Simulation summary

Calculations on Ti3Ta3Ge4 (space group Amm2) with PET-OMat-S (machine-learned potential) yield a volume per atom of 16.4 Å³/atom.
Calculations on substitutional Ta on the Hf site in HfPd2Ag (space group P4/mmm, tetragonal) (1 in 8) with PET-OMAD-S (machine-learned potential) yield a substitutional energy of 1.45 eV.
Calculations on Sr2SnSb2 (space group Cmc2_1, orthorhombic) with LAK yield a theoretical VBM–CBM gap of 0.35 eV.
Calculations on neutral antisite Pt on the Nb sublattice in HfNbPtS6 (space group P3m1, trigonal) (36-atom cell) with r2SCAN+rVV10 yield a density of electronic states g(E) within roughly 0.4 eV on either side of the Fermi level of 0.216 states/eV per atom.
With DFT (PBEsol), we obtain for Ru4Ag2Cu5Ni (space group Cm, monoclinic) a volume per atom of 13.1 Å³/atom.
With DFT (PBEsol), we obtain for YCu2O4 (space group I41/a) a volume per atom of 10.7 Å³/atom.
Calculations on Mg5Zr4 (space group I4/mmm, tetragonal) with DFT (PBEsol) yield a volume per atom of 22.2 Å³/atom.
With rVV10, we obtain for BaP3 (space group C2/m, monoclinic) (remark: doubtful: it includes the strain energy of another functional's geometry) a ΔHf of -0.73 eV atom⁻¹.
Calculations on substitutional Hg on the In site in a sheet of InSbSe3 (1 in 4) with hybrid DFT (HSE06) (remark: doubtful: it includes the strain energy of another functional's geometry) yield a substitutional energy of 1.43 eV.
With DFT (LDA), we obtain for Co substituting for Ni in YNiP (space group P63/mmc) (1 in 12) (remark: doubtful: it includes the strain energy of another functional's geometry) a substitutional energy of 0.41 eV.
With DFT (r2SCAN), we obtain for Se substituting for O in pyrite-type PbO2 (space group Pa-3) (1 in 16) a substitutional energy of 3.18 eV.
Calculations on the Ca4Zn3In(100) surface (space group I4/mmm, tetragonal) (5.2 Å film) with DFT (PBEsol) yield a density of electronic states g(E) within roughly 0.2 eV on either side of the Fermi level of 0.654 states/eV per atom.